DFT results

When an Al atom (bonded to 1 O at 1.76 Å, 2 N at 1.85 to 1.87 Å and 1 F at 1.91 Å; bonded to the added F; 0.8 Å into the Al0.25Ga0.75N from the interface at the Ga face (0001) of Al0.25Ga0.75N) at an N vacancy with added F (charge +2; 1.4 Å into the Al0.25Ga0.75N from the interface at the Ga face (0001) of Al0.25Ga0.75N) in a stack of Al0.25Ga0.75N(0001)–Al2O3 interface structure is calculated with r²SCAN ΔSCF on HSE06 geometries (remark: atoms' shifts narrowly missed their lab check; one small model of the interface; the glass has partly ordered; the frozen core made Al's shifts 12% off in test molecules), the EB(Al 2p, with defect) − EB(Al 2p, same atom without defect) is 1.53 eV.

We ran HSE06 ΔSCF on an Al atom (bonded to 4 O at 1.73 to 1.80 Å; 3.3 Å from the defect's centre; 2.2 Å into the amorphous Al2O3 from the interface) at an O vacancy (charge 0; 1.2 Å into the amorphous Al2O3 from the interface) in a stack of amorphous Al2O3 on amorphous InGa3Zn2O8 (remark: atoms' shifts narrowly missed their lab check; one small model of the interface; includes a wider rearrangement of the stack; atoms move off their sites; the frozen core made Al's shifts 12% off in test molecules) and found that its EB(Al 2p, with defect) − EB(Al 2p, same atom without defect) is 0.46 eV.

We ran r²SCAN ΔSCF on a silicon-for-aluminum substitution paired with a zirconium-for-aluminum substitution in corundum (alumina) (charge -2, atom: Al with 3 O at 1.79 Å, 2.4 Å from the defect) (remark: such values missed their lab check, which had only other elements) and found that its ΔBE(Al 2p) vs. defect-free bulk is -1.70 eV, its initial-state component of the aluminum 2p XPS chemical shift, referenced to the defect-free host is -1.29 eV and its final-state relaxation contribution to the Al 2p BE shift from the perfect-lattice value is -0.41 eV.

When an Al atom (bonded to 2 O at 1.77 to 1.94 Å, 1 C at 1.98 Å and 1 Al at 2.62 Å; 1.5 Å from the defect's centre; 1.2 Å into the amorphous Al2O3 from the interface at the C face (000-1) of 4H-SiC) at an O vacancy (charge 0; 1.8 Å into the amorphous Al2O3 from the interface at the C face (000-1) of 4H-SiC) in a stack of Al2O3 on a 4H-SiC(0001) substrate is calculated with r²SCAN ΔSCF on HSE06 geometries (remark: atoms' shifts narrowly missed their lab check; one small model of the interface; the frozen core made Al's shifts 12% off in test molecules), the Al 2p core-level shift with respect to the mean binding energy in the interior of a-Al2O3 without the defect is -1.41 eV.